Relaxed structures from a DFT study of a Si vacancy near the interface of SiO2 on relaxed Si0.25Ge0.75(001)

They can include metastable forms and reference structures, such as a clean host or a free molecule. Learned potentials proposed many of the starting structures, and made any amorphous part.

A periodic cell (Ge70H4O72Si65), relaxed in HSE06:
211
Lattice="11.2212 0 0 0 11.2212 0 0.0683 0.5976 30.4881" pbc="T T T"
O 10.523 5.614 0.154
O 11.114 0.311 0.362
O 3.572 11.085 0.432
Ge 6.645 1.143 0.477
Ge 1.651 7.429 0.526
O 5.366 9.265 0.457
Si 0.966 1.483 0.744
Si 4.786 4.819 0.696
Si 6.676 6.364 0.746
Si 10.078 10.36 0.848
Si 9.626 4.501 0.927
Si 5.868 8.36 1.733
Si 2.746 0.375 1.788
Ge 5.643 2.921 1.916
Ge 2.9 5.814 1.888
Ge 8.318 0.183 2.032
Ge 0.083 8.646 2.009
Ge 11.07 3.032 2.096
Ge 8.288 5.741 2.365
Ge 4.137 1.609 3.332
Ge 4.276 7.27 3.312
Ge 7.019 9.829 3.347
Ge 1.562 10.052 3.34
Ge 1.441 4.415 3.356
Ge 9.69 1.611 3.515
Ge 9.829 7.282 3.461
Ge 6.967 4.184 3.609
Ge 5.553 0.102 4.716
Ge 11.225 0.154 4.774
Si 2.802 3.014 4.784
Ge 5.536 5.751 4.827
Ge 11.225 5.794 4.811
Si 2.89 8.643 4.777
Si 8.444 8.627 4.864
Si 8.412 2.95 5.01
Ge 6.96 1.511 6.234
Ge 1.399 1.617 6.17
Si 4.134 4.374 6.219
Si 9.821 4.4 6.241
Ge 1.437 7.246 6.167
Ge 7.025 7.185 6.185
Si 4.195 9.995 6.201
Si 9.819 10.002 6.214
Ge 2.803 0.183 7.596
Ge 5.545 2.984 7.619
Ge 11.212 3.007 7.615
Ge 2.78 5.793 7.616
Ge 8.42 5.789 7.63
Ge 5.598 8.616 7.59
Ge 11.207 8.619 7.618
Ge 8.423 11.365 7.635
Ge 9.794 1.613 9.049
Ge 4.18 7.227 9.032
Ge 4.15 1.597 9.091
Ge 1.386 4.388 9.07
Ge 6.994 4.385 9.054
Ge 9.774 7.231 9.077
Ge 1.403 10.012 9.066
Ge 7.007 9.978 9.068
Si 8.404 3.002 10.436
Si 2.82 8.623 10.448
Si 2.79 3.031 10.484
Ge 5.567 5.819 10.473
Ge 11.15 5.764 10.476
Si 8.378 8.626 10.489
Ge 5.584 11.386 10.493
Ge 11.189 11.42 10.493
Si 4.173 4.408 11.845
Si 9.717 4.368 11.849
Ge 1.403 7.204 11.795
Si 9.736 10.024 11.834
Ge 7.022 1.64 11.858
Ge 1.399 1.651 11.901
Ge 6.958 7.268 11.918
Si 4.19 9.962 11.87
Ge 11.149 8.603 13.129
Ge 2.783 5.784 13.247
Ge 2.885 11.424 13.237
Ge 11.11 3.04 13.295
Ge 5.617 3.095 13.25
Ge 8.327 5.757 13.255
Ge 8.383 11.419 13.299
Ge 5.524 8.642 13.43
Ge 1.365 9.993 14.486
Ge 9.78 7.172 14.57
Ge 4.333 1.634 14.685
Ge 1.349 4.426 14.7
Ge 9.706 1.653 14.777
Ge 6.898 4.498 14.839
Ge 4.065 7.138 14.831
Ge 6.983 10.117 14.851
Si 2.683 2.835 15.928
Si 8.439 8.559 15.977
Si 2.627 8.658 16.031
Ge 11.207 11.355 15.979
Ge 11.224 5.932 16.126
Si 8.368 3.148 16.186
Ge 5.712 0.442 16.422
Ge 5.367 5.739 16.427
Si 1.919 0.928 17.119
Si 10.256 9.53 17.151
Ge 3.674 10.472 17.166
Si 0.789 7.888 17.324
Si 6.981 7.351 17.409
Ge 9.96 4.354 17.515
Si 3.76 3.959 17.654
Si 7.247 2.021 17.955
H 10.971 3.298 17.99
O 7.675 6.26 18.379
O 6.562 8.625 18.376
O 8.484 1.126 18.543
O 2.721 4.921 18.486
O 9.952 10.09 18.669
H 3.73 10.151 18.663
O 1.833 1.171 18.756
O 4.008 2.712 18.767
O 0.937 7.677 18.966
O 6.678 2.963 19.21
Si 8.85 5.572 19.233
Si 9.104 11.186 19.485
Si 2.873 1.964 19.706
O 9.769 6.774 19.844
Si 6.78 9.197 19.867
Si 2.055 4.675 19.953
O 0.57 5.266 19.959
Si 0.144 6.823 20.085
O 7.817 10.409 20.071
O 1.991 3.133 20.383
O 8.12 4.745 20.431
O 5.351 9.742 20.393
Si 6.715 3.936 20.549
O 10.074 0.645 20.591
O 5.46 4.993 20.703
O 3.488 1.047 20.895
O 7.256 7.994 20.852
O 2.897 5.438 21.065
O 4.392 7.459 21.201
Si 4.362 5.877 21.533
O 0.51 7.37 21.548
Si 4.656 8.992 21.645
O 6.703 3.089 21.924
O 1.243 11.497 21.894
O 3.342 9.837 22.022
Si 10.852 11.499 21.968
Si 2.838 11.386 22.113
O 10.375 10.006 22.314
Si 7.112 7.982 22.462
O 5.792 8.885 22.826
O 6.934 6.463 22.959
O 10.41 1.293 23.133
O 4.343 5.672 23.147
Si 0.563 6.963 23.107
O 8.433 8.509 23.159
O 11.049 5.552 23.372
Si 6.699 2.891 23.535
Si 9.837 9.143 23.549
O 3.288 0.653 23.59
O 2.071 6.895 23.633
O 7.989 2.008 23.908
O 10.965 8.07 23.945
O 5.433 2.02 23.98
Si 9.543 1.976 24.304
Si 3.332 6.18 24.317
O 6.674 4.3 24.352
Si 7.196 5.835 24.432
O 10.05 3.471 24.492
Si 10.197 5.046 24.646
Si 4.232 1.288 24.747
O 8.774 5.793 24.726
O 9.515 10.04 24.821
O 2.923 4.916 25.221
O 4.005 7.296 25.267
O 6.523 6.825 25.543
O 3.362 2.376 25.554
O 9.741 1.201 25.714
O 4.789 11.461 25.864
O 10.986 5.343 26.016
Si 10.144 10.889 26.008
O 0.54 10.726 26.065
Si 3.322 3.793 26.302
Si 5.228 7.495 26.299
O 5.222 9.058 26.761
O 4.723 4.121 27.036
Si 4.501 10.478 27.134
O 2.883 10.36 27.249
O 9.544 10.303 27.389
Si 1.411 10.978 27.414
O 2.245 3.76 27.483
Si 10.755 5.105 27.588
O 1.354 1.338 27.695
O 5.047 6.646 27.664
O 10.985 3.545 28.008
O 9.251 5.573 27.978
Si 5.27 5.125 28.174
Si 1.203 2.829 28.27
O 6.828 4.73 28.345
O 0.608 6.044 28.364
O 0.642 10.23 28.629
O 4.99 11.044 28.603
Si 10.309 9.742 28.696
O 10.373 8.142 28.84
Si 8.085 5.417 29.082
Si 0.173 7.077 29.538
O 4.532 4.999 29.611
H 7.411 2.314 29.736
O 1.529 2.795 29.848
O 7.527 6.809 29.752
O 9.518 10.345 29.959
Si 5.075 11.28 30.24
O 8.68 4.468 30.273
H 2.716 9.051 30.474

A periodic cell (Ge70H4O72Si65, charge -1, net moment 1 μB), relaxed in HSE06:
211
Lattice="11.2212 0 0 0 11.2212 0 0.0683 0.5976 30.4881" pbc="T T T"
O 10.66 5.483 0.128
O 11.171 0.349 0.342
O 3.594 11.137 0.438
Ge 6.69 1.18 0.49
Ge 1.711 7.425 0.504
O 5.382 9.306 0.464
Si 4.821 4.826 0.73
Si 6.695 6.392 0.745
Si 0.989 1.517 0.838
Si 10.111 10.402 0.788
Si 9.655 4.483 0.919
Si 5.896 8.385 1.724
Si 2.786 0.397 1.817
Ge 5.701 2.945 1.934
Ge 2.938 5.822 1.892
Ge 0.123 8.671 1.943
Ge 8.369 0.198 2.015
Ge 11.06 3.037 2.156
Ge 8.343 5.778 2.328
Ge 4.195 1.626 3.331
Ge 1.478 4.425 3.348
Ge 4.324 7.284 3.295
Ge 7.072 9.838 3.319
Ge 1.603 10.051 3.309
Ge 9.891 7.306 3.42
Ge 9.717 1.593 3.54
Ge 7.045 4.211 3.589
Ge 5.616 0.112 4.687
Si 2.938 8.652 4.745
Ge 0.065 0.154 4.755
Si 2.857 3.03 4.764
Ge 0.057 5.818 4.781
Ge 5.605 5.772 4.793
Si 8.505 8.641 4.826
Si 8.46 2.963 4.999
Ge 1.463 1.623 6.139
Ge 7.094 7.198 6.149
Ge 1.499 7.259 6.128
Ge 7.015 1.519 6.198
Si 4.205 4.395 6.171
Si 9.887 4.411 6.202
Si 4.255 10.004 6.155
Si 9.881 10.007 6.175
Ge 5.661 8.63 7.542
Ge 2.878 0.193 7.551
Ge 8.492 0.159 7.58
Ge 0.06 3.022 7.572
Ge 5.617 3.003 7.559
Ge 2.853 5.808 7.56
Ge 8.494 5.797 7.584
Ge 0.054 8.631 7.567
Ge 4.236 1.623 9.017
Ge 9.865 1.618 8.991
Ge 1.475 4.399 9.006
Ge 7.074 4.383 8.994
Ge 4.249 7.234 8.977
Ge 9.866 7.23 9.014
Ge 1.48 10.013 9.005
Ge 7.081 9.994 9.001
Ge 0.053 0.204 10.414
Si 2.886 3.048 10.403
Si 8.499 3.017 10.381
Ge 0.045 5.788 10.412
Ge 5.637 5.809 10.392
Si 2.885 8.625 10.392
Si 8.459 8.622 10.39
Ge 5.67 11.424 10.409
Si 4.269 9.997 11.748
Si 9.836 9.996 11.723
Ge 1.505 1.659 11.791
Ge 7.104 1.662 11.793
Si 4.244 4.421 11.785
Si 9.853 4.385 11.762
Ge 1.503 7.198 11.786
Ge 7.048 7.25 11.791
Ge 8.431 5.753 13.123
Ge 11.208 8.592 13.088
Ge 2.945 11.423 13.137
Ge 8.508 11.4 13.15
Ge 0.08 3.083 13.192
Ge 5.704 3.136 13.182
Ge 5.586 8.63 13.228
Ge 2.921 5.809 13.256
Ge 1.443 9.985 14.424
Ge 9.909 1.622 14.548
Ge 9.819 7.155 14.524
Ge 4.356 1.666 14.562
Ge 7.094 10.015 14.59
Ge 1.494 4.432 14.733
Ge 6.992 4.596 14.717
Ge 4.271 7.201 14.778
Si 8.483 3.052 15.812
Si 8.489 8.587 15.912
Ge 0.124 11.395 15.913
Si 2.84 2.842 15.991
Si 2.677 8.615 15.959
Ge 5.758 11.47 16.027
Ge 11.232 5.894 16.101
Ge 5.48 5.781 16.398
Si 10.259 9.619 17.041
Ge 3.787 10.422 17.033
Si 2.062 0.895 17.111
Si 7.197 1.78 17.264
Ge 9.916 4.184 17.333
Si 0.757 7.918 17.271
Si 7.075 7.406 17.411
H 10.962 3.176 17.843
O 6.19 2.912 17.914
O 8.226 1.167 18.406
O 8.023 6.504 18.4
O 6.467 8.543 18.485
H 3.996 10.125 18.518
O 9.749 10.158 18.519
O 1.887 0.842 18.776
O 3.91 4.32 18.909
O 0.787 7.742 18.934
Si 5.144 3.228 19.103
Si 8.878 5.351 19.116
O 4.331 1.833 19.305
O 1.397 5.301 19.302
Si 8.879 11.232 19.34
Si 2.83 1.567 19.859
Si 2.6 4.416 19.875
O 10.121 6.05 19.908
Si 0.453 6.486 19.894
Si 6.614 9.202 19.947
O 7.604 10.476 19.995
O 2.051 2.943 20.177
O 7.928 4.593 20.215
O 9.888 0.661 20.462
O 5.15 9.676 20.515
Si 6.454 4.193 20.782
O 7.183 8.135 21.047
O 3.117 0.83 21.244
O 5.604 5.526 21.175
O 3.879 7.497 21.229
O 3.044 5.001 21.308
O 0.821 6.776 21.441
Si 4.35 8.959 21.732
Si 4.195 6.011 21.771
Si 10.479 11.448 21.912
O 6.626 3.289 22.125
O 9.947 9.943 22.107
O 0.858 11.371 22.206
O 3.046 9.731 22.281
Si 2.455 11.236 22.443
Si 6.919 8.082 22.641
O 5.455 8.742 22.925
O 9.864 1.225 23.017
Si 0.402 6.654 22.987
O 7.006 6.559 23.142
O 10.454 7.699 23.3
O 10.939 5.245 23.401
O 4.158 6.003 23.383
Si 9.627 9.052 23.397
O 8.032 8.881 23.479
Si 6.433 2.983 23.696
O 2.971 0.569 23.879
O 1.717 6.905 23.904
O 5.092 2.128 23.956
O 7.63 2.025 24.178
Si 9.213 1.85 24.345
O 6.41 4.386 24.523
Si 3.08 6.322 24.544
O 9.863 3.275 24.638
Si 7.092 5.86 24.588
Si 10.072 4.855 24.712
O 10.087 9.747 24.746
Si 4.026 1.321 24.858
O 8.666 5.638 24.887
O 2.795 4.957 25.343
O 3.758 7.395 25.544
O 9.478 0.906 25.626
O 6.375 6.879 25.646
O 3.211 2.407 25.723
O 4.75 11.541 25.924
O 10.944 5.19 26.022
Si 10.23 10.748 25.961
O 0.598 10.968 26.162
Si 3.246 3.853 26.416
Si 5.104 7.556 26.433
O 5.192 9.126 26.849
O 4.687 4.189 27.065
Si 4.497 10.56 27.204
O 9.605 10.081 27.296
O 2.889 10.445 27.37
Si 1.425 11.073 27.544
Si 10.746 5.104 27.611
O 2.236 3.849 27.651
O 4.991 6.704 27.805
O 1.394 1.397 27.961
O 9.249 5.6 27.988
O 10.981 3.581 28.154
Si 5.251 5.159 28.225
O 6.819 4.775 28.341
O 0.604 6.123 28.272
Si 1.216 2.912 28.448
O 5.04 11.139 28.639
Si 10.308 9.701 28.698
O 0.636 10.197 28.652
O 10.345 8.128 28.997
Si 8.081 5.445 29.087
Si 0.223 7.055 29.548
H 7.437 2.329 29.727
O 4.546 4.958 29.663
O 7.54 6.843 29.747
O 9.514 10.448 29.883
O 1.567 2.946 30.013
O 8.673 4.49 30.272
Si 5.109 11.338 30.277
H 2.774 9.032 30.422

A periodic cell (Ge70H4O72Si65, charge -1, net moment 1 μB), relaxed in HSE06:
211
Lattice="11.2212 0 0 0 11.2212 0 0.0683 0.5976 30.4881" pbc="T T T"
O 10.619 5.54 0.11
O 11.19 0.332 0.361
O 5.391 9.282 0.445
Ge 6.686 1.147 0.473
Ge 1.699 7.422 0.505
O 3.594 11.106 0.454
Si 4.829 4.823 0.72
Si 1.01 1.512 0.82
Si 6.711 6.38 0.761
Si 10.135 10.391 0.836
Si 9.673 4.496 0.92
Si 5.906 8.378 1.721
Si 2.794 0.385 1.828
Ge 5.705 2.925 1.921
Ge 2.943 5.817 1.891
Ge 8.372 0.193 2.028
Ge 0.139 8.657 1.982
Ge 11.088 3.041 2.145
Ge 8.353 5.76 2.352
Ge 4.213 1.607 3.344
Ge 4.336 7.27 3.303
Ge 7.084 9.823 3.331
Ge 1.621 10.039 3.338
Ge 1.5 4.411 3.365
Ge 9.736 1.595 3.54
Ge 9.905 7.284 3.451
Ge 7.05 4.183 3.597
Ge 5.631 11.312 4.709
Ge 0.073 0.141 4.774
Si 2.877 3.01 4.785
Ge 5.612 5.746 4.807
Ge 0.075 5.794 4.809
Si 2.957 8.633 4.77
Si 8.515 8.622 4.849
Si 8.475 2.945 5.016
Ge 7.039 1.49 6.224
Ge 1.481 1.6 6.163
Si 4.226 4.366 6.206
Si 9.903 4.386 6.231
Ge 1.52 7.232 6.16
Ge 7.107 7.17 6.17
Si 4.276 9.979 6.185
Si 9.896 9.983 6.204
Ge 2.894 0.164 7.582
Ge 0.077 2.991 7.604
Ge 5.642 2.967 7.599
Ge 2.871 5.777 7.601
Ge 8.508 5.772 7.614
Ge 0.073 8.602 7.602
Ge 5.68 8.598 7.573
Ge 8.51 11.35 7.621
Ge 9.894 1.581 9.035
Ge 7.111 4.342 9.038
Ge 1.49 4.362 9.049
Ge 4.277 7.199 9.019
Ge 1.505 9.979 9.046
Ge 7.1 9.954 9.043
Ge 4.255 1.581 9.059
Ge 9.881 7.198 9.054
Si 8.542 2.981 10.438
Ge 5.663 5.76 10.432
Si 2.913 8.59 10.438
Si 8.48 8.589 10.444
Si 2.901 3.002 10.451
Ge 0.051 5.742 10.457
Ge 0.08 11.388 10.466
Ge 5.687 11.375 10.46
Ge 7.131 1.622 11.829
Si 4.264 4.375 11.829
Ge 1.515 7.158 11.809
Ge 7.08 7.187 11.837
Si 4.293 9.948 11.823
Si 9.856 9.969 11.783
Ge 1.531 1.612 11.861
Si 9.903 4.327 11.856
Ge 11.239 8.549 13.125
Ge 5.723 3.076 13.223
Ge 8.461 5.702 13.197
Ge 2.972 11.384 13.22
Ge 8.534 11.39 13.214
Ge 0.141 3.028 13.319
Ge 2.904 5.745 13.28
Ge 5.619 8.55 13.286
Ge 1.449 9.943 14.482
Ge 4.41 1.616 14.642
Ge 9.887 7.088 14.571
Ge 7.135 9.954 14.613
Ge 9.902 1.609 14.67
Ge 7.003 4.516 14.774
Ge 4.23 7.121 14.801
Ge 1.613 4.355 14.87
Si 8.545 8.536 15.919
Si 8.471 3.045 15.984
Si 2.702 8.575 16.005
Ge 0.126 11.346 15.986
Ge 5.793 11.384 16.075
Si 3.086 2.861 16.225
Ge 0.069 5.822 16.169
Ge 5.492 5.732 16.413
Si 10.325 9.513 17.115
Ge 3.781 10.397 17.084
Si 2.068 0.891 17.155
Si 7.031 7.402 17.341
Si 0.826 7.833 17.317
Si 7.275 1.605 17.367
Ge 9.924 4.221 17.498
H 10.925 3.175 18.013
Si 4.374 3.683 18.209
O 8.499 0.947 18.277
O 7.853 6.422 18.333
O 6.452 8.593 18.358
H 3.979 10.102 18.566
O 9.871 9.925 18.653
O 1.81 0.869 18.808
O 3.237 4.707 18.843
O 4.049 2.214 18.963
O 0.905 7.667 18.976
O 5.778 3.936 19.093
Si 8.815 5.492 19.202
Si 8.998 11.081 19.361
O 0.8 5.18 19.727
Si 2.785 1.692 19.804
Si 6.611 9.191 19.845
O 9.854 6.507 19.945
Si 0.233 6.656 20.04
O 7.641 10.429 19.961
Si 2.197 4.48 20.054
O 1.899 2.935 20.34
O 7.91 4.744 20.337
O 5.16 9.677 20.414
O 9.932 0.562 20.499
Si 6.349 4.349 20.548
O 7.14 8.059 20.887
O 3.337 0.92 21.108
O 5.422 5.57 21.07
O 3.764 7.553 21.16
O 2.819 5.103 21.404
O 0.627 7.071 21.547
Si 4.352 8.979 21.635
Si 4.054 6.072 21.728
O 6.31 3.263 21.776
Si 10.638 11.438 21.916
O 1.025 11.521 22.018
O 3.113 9.828 22.195
O 10.252 9.907 22.231
Si 2.605 11.358 22.307
Si 6.933 8.082 22.489
O 5.467 8.715 22.802
O 7.085 6.585 23.033
O 10.057 1.19 23.055
Si 0.332 6.752 23.091
O 8.032 8.982 23.224
O 4.129 6.105 23.342
Si 6.407 3.008 23.377
O 10.905 5.295 23.381
Si 9.612 9.1 23.455
O 10.389 7.72 23.611
O 7.739 2.171 23.717
O 3.036 0.646 23.785
O 5.195 2.073 23.871
O 1.689 6.946 23.946
Si 9.231 1.904 24.23
O 6.374 4.395 24.236
Si 7.066 5.847 24.46
Si 3.066 6.351 24.533
O 9.916 3.288 24.619
Si 10.05 4.874 24.693
Si 4.101 1.343 24.79
O 8.605 5.58 24.872
O 9.785 9.814 24.855
O 2.808 4.962 25.298
O 6.325 6.85 25.524
O 9.278 1.005 25.582
O 3.729 7.396 25.568
O 3.312 2.442 25.662
O 4.776 11.547 25.876
O 10.917 5.239 26.002
Si 10.055 10.874 25.989
O 0.444 11.065 26.112
Si 3.294 3.875 26.374
Si 5.115 7.558 26.385
O 5.185 9.135 26.788
O 4.726 4.246 27.025
Si 4.457 10.557 27.134
O 2.832 10.458 27.198
O 9.506 10.25 27.378
Si 1.376 11.103 27.438
O 2.29 3.848 27.618
Si 10.755 5.119 27.592
O 5.083 6.737 27.781
O 1.427 1.415 27.887
O 9.262 5.596 27.999
O 11.02 3.593 28.109
Si 5.288 5.187 28.209
O 0.613 6.127 28.27
Si 1.251 2.919 28.403
O 6.84 4.758 28.359
O 0.624 10.237 28.58
O 4.944 11.1 28.612
Si 10.297 9.75 28.692
O 10.36 8.161 28.913
Si 8.101 5.432 29.101
Si 0.207 7.085 29.519
O 4.558 4.998 29.639
H 7.449 2.306 29.722
O 7.561 6.827 29.767
O 9.541 10.413 29.947
O 1.58 2.918 29.977
Si 5.087 11.304 30.247
O 8.696 4.474 30.285
H 2.765 9.036 30.438

A periodic cell (Ge70H4O72Si65, charge -2), relaxed in HSE06:
211
Lattice="11.2212 0 0 0 11.2212 0 0.0683 0.5976 30.4881" pbc="T T T"
O 10.643 5.485 0.117
O 11.164 0.345 0.332
O 3.588 11.13 0.43
Ge 6.685 1.177 0.492
Ge 1.703 7.417 0.505
O 5.38 9.299 0.452
Si 4.816 4.821 0.727
Si 6.692 6.387 0.742
Si 0.983 1.51 0.835
Si 10.107 10.396 0.786
Si 9.65 4.478 0.918
Si 5.89 8.381 1.718
Si 2.78 0.389 1.812
Ge 5.694 2.941 1.935
Ge 2.933 5.814 1.892
Ge 0.116 8.666 1.943
Ge 8.365 0.192 2.015
Ge 11.055 3.032 2.152
Ge 8.336 5.771 2.327
Ge 4.187 1.616 3.329
Ge 1.47 4.418 3.349
Ge 4.32 7.279 3.292
Ge 7.064 9.831 3.316
Ge 1.598 10.045 3.308
Ge 9.884 7.299 3.421
Ge 9.712 1.588 3.54
Ge 7.037 4.205 3.591
Ge 5.609 0.105 4.688
Si 2.932 8.645 4.744
Ge 0.059 0.147 4.756
Si 2.847 3.021 4.761
Ge 0.05 5.812 4.783
Ge 5.596 5.765 4.794
Si 8.496 8.633 4.825
Si 8.453 2.955 5
Ge 1.456 1.616 6.143
Ge 1.492 7.252 6.131
Ge 7.006 1.512 6.201
Si 4.193 4.385 6.168
Si 9.879 4.403 6.204
Ge 7.087 7.191 6.152
Si 4.248 9.996 6.155
Si 9.873 9.999 6.175
Ge 5.652 8.621 7.544
Ge 2.871 0.184 7.556
Ge 8.484 0.151 7.583
Ge 0.051 3.015 7.577
Ge 5.604 2.996 7.56
Ge 2.845 5.796 7.562
Ge 8.485 5.788 7.588
Ge 0.046 8.624 7.569
Ge 4.227 1.614 9.024
Ge 9.854 1.611 8.997
Ge 1.466 4.391 9.014
Ge 7.059 4.375 8.997
Ge 4.241 7.222 8.979
Ge 9.859 7.221 9.018
Ge 1.472 10.004 9.011
Ge 7.071 9.985 9.004
Si 2.876 3.038 10.412
Si 8.482 3.01 10.383
Ge 0.033 5.779 10.421
Ge 5.626 5.8 10.4
Si 2.876 8.611 10.396
Si 8.45 8.614 10.393
Ge 0.049 11.423 10.419
Ge 5.66 11.41 10.415
Si 9.828 9.99 11.723
Ge 1.494 1.652 11.806
Ge 7.089 1.655 11.8
Si 4.233 4.413 11.797
Si 9.835 4.373 11.766
Ge 1.499 7.184 11.796
Ge 7.038 7.245 11.798
Si 4.254 9.986 11.755
Ge 8.42 5.746 13.13
Ge 11.205 8.589 13.088
Ge 2.957 11.432 13.149
Ge 0.078 3.097 13.198
Ge 5.673 3.106 13.197
Ge 5.574 8.621 13.239
Ge 8.501 11.397 13.151
Ge 2.89 5.777 13.277
Ge 1.436 9.992 14.418
Ge 9.914 1.615 14.542
Ge 9.818 7.149 14.525
Ge 4.289 1.701 14.616
Ge 7.085 10.017 14.595
Ge 6.971 4.58 14.715
Ge 1.533 4.343 14.777
Ge 4.255 7.181 14.783
Si 8.484 3.05 15.802
Si 8.499 8.598 15.911
Ge 0.147 11.418 15.922
Si 2.678 8.625 15.951
Ge 5.742 11.485 16.016
Ge 0.04 5.883 16.074
Si 3.039 3.032 16.184
Ge 5.475 5.773 16.415
Si 2.099 1.019 17.028
Si 10.273 9.635 17.022
Ge 3.754 10.46 17.015
Si 7.197 1.783 17.256
Ge 9.914 4.202 17.317
Si 0.758 7.921 17.251
Si 7.078 7.421 17.403
H 10.948 3.191 17.849
O 6.228 2.931 17.937
O 8.231 1.164 18.396
O 8.017 6.523 18.414
O 6.47 8.558 18.486
H 3.965 10.147 18.5
O 9.756 10.154 18.514
O 1.906 0.911 18.713
O 0.803 7.746 18.92
O 3.959 4.379 19.015
Si 5.169 3.251 19.112
Si 8.885 5.368 19.108
O 4.361 1.859 19.331
O 1.415 5.308 19.346
Si 8.887 11.231 19.325
Si 2.841 1.582 19.823
Si 2.618 4.431 19.931
O 10.133 6.066 19.902
Si 0.462 6.504 19.889
Si 6.62 9.214 19.944
O 7.617 10.482 20.004
O 2.083 2.953 20.222
O 7.953 4.622 20.237
O 9.895 0.662 20.455
O 5.158 9.687 20.525
Si 6.484 4.193 20.791
O 7.184 8.145 21.051
O 3.103 0.786 21.189
O 5.613 5.505 21.226
O 3.905 7.495 21.244
O 3.026 5.021 21.38
O 0.813 6.825 21.441
Si 4.36 8.965 21.737
Si 4.208 6.012 21.802
Si 10.481 11.447 21.901
O 6.68 3.284 22.135
O 9.961 9.936 22.095
O 0.857 11.377 22.217
O 3.05 9.726 22.294
Si 2.458 11.236 22.417
Si 6.924 8.099 22.641
O 5.463 8.759 22.936
O 9.85 1.21 23.014
Si 0.411 6.678 22.984
O 7.02 6.579 23.151
O 10.461 7.712 23.335
O 10.952 5.265 23.396
O 4.183 6.032 23.418
Si 9.631 9.065 23.394
O 8.037 8.899 23.48
Si 6.455 2.987 23.7
O 2.984 0.59 23.847
O 1.726 6.923 23.906
O 5.107 2.138 23.953
O 7.637 2.027 24.216
Si 9.225 1.856 24.342
O 6.421 4.393 24.524
O 9.875 3.288 24.602
Si 7.099 5.869 24.589
Si 3.082 6.34 24.556
Si 10.08 4.866 24.698
O 10.081 9.781 24.737
Si 4.03 1.33 24.839
O 8.674 5.644 24.889
O 2.784 4.971 25.348
O 9.518 0.938 25.64
O 3.751 7.405 25.573
O 3.216 2.418 25.707
O 6.378 6.882 25.652
O 4.74 11.545 25.914
O 10.947 5.183 26.018
Si 10.245 10.765 25.959
O 0.617 10.955 26.159
Si 3.246 3.86 26.408
Si 5.111 7.562 26.442
O 5.207 9.135 26.85
O 4.686 4.202 27.056
Si 4.504 10.566 27.2
O 9.615 10.094 27.291
O 2.898 10.436 27.376
Si 1.435 11.066 27.545
O 2.242 3.842 27.649
Si 10.746 5.096 27.606
O 5.003 6.712 27.816
O 1.402 1.391 27.955
O 9.248 5.588 27.983
O 10.984 3.571 28.144
Si 5.253 5.162 28.224
O 6.818 4.769 28.337
O 0.603 6.112 28.271
Si 1.219 2.905 28.444
O 5.047 11.15 28.633
Si 10.312 9.701 28.692
O 0.641 10.195 28.652
O 10.349 8.125 28.975
Si 8.081 5.437 29.085
Si 0.219 7.051 29.542
H 7.426 2.322 29.723
O 4.543 4.952 29.658
O 7.541 6.835 29.743
O 9.513 10.439 29.878
O 1.563 2.939 30.009
O 8.671 4.48 30.268
Si 5.108 11.337 30.275
H 2.765 9.021 30.414
